Calculated properties

- NbTi2N3(001) in Immm, film thickness 4.5 Å: GGA-PBEsol density of states within about 0.2 eV of the Fermi energy 0.590 states/eV per atom
- strontium pernitride in I4/mmm: r²SCAN density of states within about 0.2 eV of the Fermi energy 0.516 states/eV per atom, ⟨v_F⟩ 5.017 10⁵ m/s
- RuMo(110) in Pm-3m, film thickness 13.2 Å: r²SCAN+D3(BJ)-ATM (remark: doubtful: the cells may differ in a second way, such as a distortion that only some of them made, so their differences needn't come from the stated change) density of states within about 0.2 eV of the Fermi energy 1.143 states/eV per atom
- C14 zirconium dialuminide(10-10) in P63/mmc, film thickness 13.7 Å: GGA-PBE density of states within about 0.2 eV of the Fermi energy 0.514 states/eV per atom
- 1T-platinum(IV) selenide in P-3m1, two-dimensional (2D) nanosheet, 5-layer: DFT-LDA density of states within about 0.2 eV of the Fermi energy 0.218 states/eV per atom
- chromium(III) phosphide(11-20) in P63/mmc, film thickness 9.1 Å: DFT-LDA (remark: doubtful) density of states within about 0.2 eV of the Fermi energy 0.868 states/eV per atom
- rocksalt lutetium monobismuthide(001) in Fm-3m, film thickness 6.2 Å: GGA-PBE (remark: doubtful) density of states within about 0.2 eV of the Fermi energy 0.086 states/eV per atom
- fluorite-type cobalt disilicide(111) in Fm-3m, film thickness 9.3 Å: vdW-DF density of states within about 0.2 eV of the Fermi energy 0.676 states/eV per atom